First-principles data

Formula  Symmetry  Functional  Electronic permittivity  Ionic permittivity  Refractive index  Birefringence  Reflectance below the gap  Electronic polarisability [Å³ per formula unit]
Ga2SiSe  I-42d  r²SCAN  11.1  3.20  3.32  0.065  0.289  17.0